First-principles data

Task: estimate the r2SCAN+rVV10 result for C5H8O4 (C2/c).
Answer: electron effective mass along a direction 2° from [100] 4.3 m_0, conduction-band effective mass along b 5.3 m_0 and effective electron mass at 2° to the ab-plane normal 24 m_0